Computed values

Compound	Space group	Case	Functional	Remark	Result	observed
In₂SiS	R3̄m, rhombohedral	-	HSE06	without LO-TO splitting	highest Γ-point phonon frequency 253 1/cm	-
CsRbTl₂Hg₂S₄	P2, monoclinic	-	r2SCAN+D4	-	min. optical phonon freq. at Γ (imag. as negative) 12.17 1/cm; ε∞ (isotropic average) 4.784; long-wavelength index of refraction (isotropic average) 2.187	-
ScClIBr	C2	-	vdW-DF3-opt1	-	theoretical E_gap 2.14 eV	-
yellow mercuric iodide	Cmc2₁, orthorhombic	at 2 GPa	MACE-MPA-0+D3(BJ) (machine-learned potential)	doubtful; without LO-TO splitting	highest Γ-point phonon frequency 123 1/cm	HgI2 (red, P42/nmc) at ambient pressure: highest zone-centre phonon 144 cm⁻¹ (single crystal, B1g mode; some weaker modes not observed, Raman)
tetragonal rutile vanadium dioxide	-	+1% uniaxial strain along [110]	LDA	-	magnetic moment per atom 0.31 μB/atom	-
In₄AlPAs₄	Imm2, orthorhombic	-	HSE06	-	electron effective mass m* 0.06 m_e	-
SrCaAg2Au2Si4	C222	-	PBEsol	-	atomic volume 18.9 Å³/atom	-
InAl₂GaBAs₅	Cm, monoclinic	-	TM	doubtful: the cell isn't fully relaxed	atomic volume 21.4 Å³/atom	-
MgTiRuIr	F4̄3m, cubic	-	PBEsol	-	atomic volume 14.3 Å³/atom	-
EuLaPd2Sb2	P-3m1	-	PBEsol	-	bulk elastic modulus 75 GPa	-
Ag4TiTeS3	Cm	-	PBEsol	-	longitudinal acoustic velocity (polycrystalline average) 3.603 km/s; transverse sound velocity vt of the polycrystalline aggregate 1.688 km/s; elastic Debye temperature θD 200.1 K	-
Al₃P₂Sb	P4̄m2, tetragonal	-	r2SCAN0	-	theoretical E_gap 2.06 eV	-
In2B2N2SbAs	Cm	-	HISS	-	theoretical E_gap 0.00 eV	-
MgCdGe₂As₄	I4̄, tetragonal	-	rMGGAC	-	directional harmonic mean hole mass ⟨1/mh*⟩⁻¹ 0.246 m_e	-
CdHg2TeSSe	P21	-	GAM	-	atomic volume 32.9 Å³/atom	-
YInSi₂O₇	C2, monoclinic	-	LDA	-	electron effective mass m* 0.47 m_e	-